DFT results

Within r2SCAN + transition-state theory, interstitial H in amorphous In-Ga-Sn-Zn oxide (In:Ga:Sn:Zn = 2:1:1:2) (145-atom sample no. 6) (remark: a learned potential made the glass; not checked against measurements) is found to have a H/D diffusivity ratio, DH/DD, at 100 °C of 1.1, a H/D diffusivity ratio, DH/DD, at 200 °C of 1.1, a H/D diffusivity ratio, DH/DD, at 300 °C of 1.1 and a H/D diffusivity ratio, DH/DD, at 400 °C of 1.1. Within r2SCAN + transition-state theory, H interstitial in amorphous In-Ga-Zn-O (In:Ga:Zn = 1:1:4) (realization no. 2 of the 156-atom cell) (remark: a learned potential made the glass; not checked against measurements) is found to have a H/D diffusivity ratio, DH/DD, at 100 °C of 1.4 and a H/D diffusivity ratio, DH/DD, at 200 °C of 1.4.